First-principles data

the reaction MoF* + H* → Mo* + HF* on Si-terminated hexagonal MoSi2(10-11)
functional: harmonic transition-state theory on r2SCAN+rVV10//rev-vdW-DF2
remark: the same calculation in rev-vdW-DF2 missed its lab check on barriers; the saddle is only one stage's, and another may be higher; DFT didn't follow the whole path
base-10 logarithm of the per-site forward rate constant in s⁻¹ at 200 °C and unit coverages: -13.0
base-10 logarithm of the per-site forward rate constant in s⁻¹ at 300 °C and unit coverages: -8.1
base-10 logarithm of the per-site forward rate constant in s⁻¹ at 400 °C and unit coverages: -4.7
log10 of the reverse rate constant in s⁻¹ at 300 °C, per site at unit coverages: 12.3

cation-terminated In$_{0.5}$Ga$_{0.5}$As(001)/Al$_{2}$O$_{3}$ heterostructure, O atom (bonded to 3 Al at 1.72 to 1.86 Å; 1.7 Å into the amorphous Al2O3 from the interface) in a stack
functional: r2SCAN ΔSCF on HSE06 geometries
remark: atoms' shifts narrowly missed their lab check; one small model of the interface; the alloy is an ordered stand-in
O 1s core-level shift with respect to the mean binding energy in the a-Al$_{2}$O$_{3}$ interior: -1.15 eV

Heusler InTiCu$_{2}$ (space group No. 225), r2SCAN lattice parameters and atomic positions
functional: r2SCAN + spin-orbit coupling
G/A (ballistic) across (001): 0.565 ×10¹⁵ S/m²
G/A (ballistic) across (110): 0.598 ×10¹⁵ S/m²
G/A (ballistic) across (111): 0.639 ×10¹⁵ S/m²

aqueous conversion of [ScF3(H2O)3] (octahedral, singlet) to [ScF3(H2O)4] (pentagonal bipyramidal, singlet), reaction balanced with liquid water
functional: PBE0-D3(BJ)/SMD//B3LYP-D4 with no outer waters
remark: not checked against measurements
change in standard Gibbs free energy at 25 °C: 31.9 kJ/mol

gas-phase dissociation NiCl2(NMe3) → NiCl2 + NMe3
functional: PBE0-D3(BJ)//ωB97X-D3(BJ)
remark: not checked against measurements
BDE(0 K): 1.36 eV

Ru$_{3}$ScC (space group No. 221), single-crystalline, specularity parameter p = 0, average over crystal orientations
functional: r2SCAN + a Boltzmann size-effect model
remark: not checked against measurements; its bulk resistivity comes from a calculation that missed its lab check
resistivity at 295 K for a film thickness of 5 nm: 26.0 μΩ·cm
resistivity at 295 K for a film thickness of 10 nm: 19.7 μΩ·cm
resistivity at 295 K for a film thickness of 20 nm: 16.3 μΩ·cm
resistivity at 295 K for a film thickness of 50 nm: 14.2 μΩ·cm

amorphous InZnO_x (In/Zn = 1/2), Zn atom (bonded to 5 O; 3.73 Å from the defect) at interstitial H (charge -1; as H on metal; nearest metals Zn at 1.5 Å, In at 2.2 Å, Zn at 2.5 Å, In at 2.6 Å and Zn at 2.8 Å)
functional: DFT (r2SCAN)
remark: such values missed their lab check; a learned potential made the glass; usually not the lowest form at this charge; includes a lasting rearrangement of the glass
electric quadrupole interaction constant C_Q(⁶⁷Zn): 14.7 MHz
EFG tensor asymmetry: 0.45

dissociation AlH$_{2}$(acac)* → AlH$_{2}$* + acac* on the Al/Ir-terminated IrAl(110) surface, acac: acetylacetonate
functional: RPBE//rev-vdW-DF2
remark: this method puts whole depositions too far uphill; a bond is so stretched that an adsorbate may be little more than its pieces
energy of reaction with all species adsorbed separately: 2.27 eV

rutile GeO2 (space group P42/mnm), Ta on Ge's site
functional: hybrid DFT (HSE06)
shortest Ta–O separation, defect charge +1: 1.95 angstrom
off-centre displacement of the Ta atom at charge +1: 0.00 angstrom
shortest Ta–O separation, defect charge 0: 1.99 angstrom
off-centre displacement of the Ta atom at charge 0: 0.00 angstrom

RhF$_{5}$ adsorbed on Si-terminated MnP-type RhSi(011) (axes b < a < c)
functional: rev-vdW-DF2
remark: this method missed its lab check on binding energies
harmonic-oscillator adsorption free energy at 10 Pa, 200 °C: -5.33 eV
harmonic-oscillator adsorption free energy at 10 Pa, 300 °C: -5.04 eV
harmonic-oscillator adsorption free energy at 10 Pa, 400 °C: -4.76 eV

polar orthorhombic (Pca21) ZrO2 with Gd on 12.5% of the cation sites and compensating vacancies on 3.12% of the O sites, (111) film at +2% biaxial strain, one quasi-random Zr28Gd4O62 cell, single domain, axis 1 the long one and 3 along the polarization as counted from fluorite
functional: DFT (PBEsol)
remark: not checked against measurements; the polar phase is strongly distorted; a more distorted form of the stress-free polar phase is lower; functionals disagree widely
stress-form piezoelectric constant (e33): -0.70 C/m²

*CH$_{3}$C(CH$_{2}$)N → *CH$_{3}$CCH$_{2}$ + *N on theta-CuAl$_{2}$(001) (Al-terminated)
functional: rev-vdW-DF2
remark: not checked against measurements
energy of reaction with all species adsorbed separately: -0.44 eV